Calculated properties

Within r²SCAN and r²SCAN+rVV10, ordered GeSe$_{0.5}$S$_{0.5}$ (No. 11) is found to have a static dielectric constant of 18.9.

Within r²SCAN and r²SCAN+rVV10, BaAg$_{2}$SiTeSe$_{3}$ (No. 1) is found to have a static dielectric constant of 13.1.

Within r2SCAN, AgInF$_{4}$ (No. 14) is found to have a static dielectric constant of 12.9.

Gd$_{3}$CuGeS$_{7}$ (No. 173) was studied in r²SCAN and HSE06, where its static dielectric constant equals 15.4.

Fe(SeO$_{4}$)F (No. 15) was studied in r²SCAN+U and HSE06, where its static dielectric constant equals 9.8.

Within r2SCAN, Ag2GeTeO6 (R3) is found to have a static dielectric constant of 10.9.

Sn(SeO$_{3}$)$_{2}$ (tin(IV) selenite) (No. 14) was studied in r2SCAN, where its static dielectric constant equals 8.8.

Within r²SCAN and r²SCAN+rVV10, WTeSe (No. 187) is found to have a static dielectric constant of 14.0.

β-rubidium carbonate was studied in r2SCAN, where its static dielectric constant equals 6.4. Experimentally, Rb2CO3 (P21/c) has a static permittivity of 6.7 (292 K, at 0.167 MHz).

BiAlO$_{3}$ (No. 26) was studied in r2SCAN, where its static dielectric constant equals 44.9. Experiment gives BiAlO3 (rhombohedral, R3c) a static permittivity of 94.2 (ceramic, 298 K).

Y$_{2}$O$_{2}$(CN$_{2}$) (yttrium oxycyanamide) (No. 164) was studied in r2SCAN, where its static dielectric constant equals 11.0.

Y$_{3}$MnO$_{7}$ (No. 20) was studied in r²SCAN+U and HSE06, where its static dielectric constant equals 18.1.

Within r²SCAN+U and HSE06, InCrVF$_{6}$ (No. 149) is found to have a static dielectric constant of 10.5.

Within r2SCAN, AlN (aluminum nitride) (No. 160) is found to have a static dielectric constant of 8.1. In experiments on AlN (2H, P63mc), the static permittivity is 8.5.

Within r2SCAN, vacancy-ordered double perovskite K2PdCl6 (Fm-3m) (remark: has imaginary modes) is found to have a static dielectric constant of 7.6.

Ga$_{2}$Al$_{2}$Sb$_{2}$O$_{9}$ (No. 55) was studied in r2SCAN, where its static dielectric constant equals 13.9.

Within r2SCAN, microcline KAlSi$_{3}$O$_{8}$ is found to have a static dielectric constant of 5.2. Experiment gives it a static permittivity of 5.6 (microcline, at 50 Hz).

SiAsSe (No. 52) was studied in r²SCAN and r²SCAN+rVV10, where its static dielectric constant equals 9.4.

BaCa$_{2}$P$_{2}$ (No. 164) was studied in r²SCAN and r²SCAN+rVV10, where its static dielectric constant equals 13.8.

Within r²SCAN+U and HSE06, CoFeP$_{4}$O$_{12}$ (No. 15) is found to have a static dielectric constant of 6.0.

CaMnF5 (C2/c) was studied in r²SCAN+U and HSE06, where its static dielectric constant equals 5.8.

Within r²SCAN and PBEsol+U, MnCr$_{2}$S$_{4}$ (manganese thiochromite) (No. 12) is found to have a static dielectric constant of 16.5.

strontianite (SrCO3) (Pnma) was studied in r2SCAN, where its static dielectric constant equals 7.1. In the lab, it shows a static permittivity of 8.85 (strontianite, at 167 kHz).

Hf2TiPd4Sb4 (I-42m) was studied in r2SCAN, where its static dielectric constant equals 21.2.